scheelite-type KO4Tc (101) surface, O termination above O, Tc and O, from the bulk band edges | r2SCAN | electron affinity χ: 5.30 eV
Mg4P6N12S [I-43m], N on S's site | r2SCAN with HSE06 band edges | ZPL energy for electron capture by the 0 charge state: 4.57 eV | lattice relaxation energy for electron capture by the 0 charge state: 1.22 eV | average phonon energy ⟨ħω⟩ for electron trapping at a defect of charge 0: 46 meV | S (Huang–Rhys, lower bound) for e⁻ capture at q = 0: 26.6 | classical barrier height E_b for radiationless electron capture at defect charge 0: 2.31 eV | vertical emission energy for radiative electron capture by the 0 state: 3.35 eV
ZrAuIn [F-43m], Ga on In's site, in the growth that favours it most | r2SCAN with HSE06 band edges | defect formation energy at the valence band maximum (q = 0): 0.21 eV
hexagonal AgEuP [P63/mmc] | r2SCAN | Eu local moment: 6.86 μB | P local moment: -0.06 μB
Cu3As0.75Sb0.25Se4 [I-42m], random solid solution | r2SCAN | ΔH_f: -0.20 eV atom⁻¹
Sc2(SeO3)3 [P63/m], interstitial O | r2SCAN with HSE06 band edges | no. of unpaired electrons for defect charge +2: 2 | no. of unpaired electrons for defect charge 0: 0.00 | no. of unpaired electrons for defect charge -2: 0.00
cubic O8Ti3Zn2, missing oxygen atom (VO), 24e site at (0.11, 0.14, 0.39), most favorable growth conditions for the defect | r2SCAN with HSE06 band edges (remark: further charges may be stable) | defect formation energy at the valence band maximum (q = +2): -4.83 eV | defect formation energy at the valence band maximum (q = +1): -1.20 eV | defect formation energy at the valence band maximum (q = 0): 2.09 eV
monoclinic Ag2CdS2Se2Si [C2], interstitial silver diffusion, ion charge: 1, path: the easiest | r2SCAN on a learned potential's paths | activation barrier for hopping: 0.10 eV
CsCl-type HfRh (100) surface, a half-occupied layer of Rh termination above Hf | r2SCAN | perpendicular relaxation of the outermost rhodium atoms away from the slab's central plane: -0.31 Å
cubic BiTi3 (100) surface [Pm-3n], a half-occupied layer of Ti termination above Ti2Bi | r2SCAN | mean tensile surface stress (τ_11 + τ_22)/2: 0.7 N/m
orthorhombic HSe2Y [Pmn21] | r2SCAN+rVV10 | overall nucleus-to-nucleus thickness of the 2D sheet: 6.69 Å | interlayer spacing in the crystal: 8.25 Å | shortest distance between atoms in adjacent layers: 3.06 Å
SrS [Pm-3m], (111) surface, ending in half a plane of Sr over S, from the bulk band edges | r2SCAN | VBM depth below vacuum: 3.76 eV